Computed values

| formula | symmetry | theory | result |
|---|---|---|---|
| TiFeB$_{3}$ (010) | Cmcm, orthorhombic | RPBE | RPBE adsorption energy of H -0.21 eV; RPBE adsorption energy of OH 0.04 eV; E$_{ads}$(H) − E$_{ads}$(OH) (RPBE) -0.24 eV |
| gadolinium orthoniobate (GdNbO$_{4}$) | I4$_{1}$/a, tetragonal | HSE06, on the structure from r2SCAN | clamped-ion dielectric permittivity ε(∞) 4.26 |